Calculated properties

RhCoCuF6 (space group P312, #149), up-up-down spin configuration by TM → net magnetization 0.11 Bohr magnetons per atom
TiCaP2O8 (space group C2/m, #12), (100) in-plane biaxial strain of +1.2% by r²SCAN → median photon energy hν for optical transitions 9.268 eV, strain energy 1.913 meV per atom, mean biaxial stress (tension positive) 2.461 GPa
Zn3HgBe3S7 (space group R3m, #160) by r²SCAN → effective mass of electrons 0.39 m_0
C4H4N6O5 (space group P2_1/c, #14) by SevenNet-l3i5+D3(BJ) (machine-learned potential) → ΔHf -0.21 eV/atom